Simulation summary

r2SCAN molecular dynamics gives the recoil ejection of C from the surface of bare (100)-oriented TaC surface (9.255 eV primary knock-on atom C in the topmost position, 5 C–Ta bonds to the slab, directed along the normal toward vacuum, 0.79 nm² cell, 0 K, one simulation) a force pulling the C back (at 4.48 fs) of 2.70 eV/Å, a force pulling the C back (at 9.33 fs) of 4.06 eV/Å, a force pulling the C back (at 13.99 fs) of 4.21 eV/Å, a force pulling the C back (at 20.88 fs) of 2.44 eV/Å, a force pulling the C back (at 29.58 fs) of 1.51 eV/Å and a force pulling the C back (at 38.38 fs) of 1.05 eV/Å.